First-principles data

r²SCAN on r²SCAN+rVV10 geometries run on bare W(110) surface, surface W atom (bonded to 10 W, and to C of the adsorbate; level with the adsorbate-free surface's top heavy atom; one of 2 alike) beside the adsorbed product of the step CoCp2 → Co(C5H5)* + C5H5*, coverage 0.88 per nm² (remark: the product may have lower forms) finished: ground-state Bader charge of W = 0.13 e, net Bader charge of the core-ionized tungsten atom, core-hole charge included = -0.45 e, CLS_max − CLS_min for W 4f7/2 over like atoms (initial state) = 0.22 eV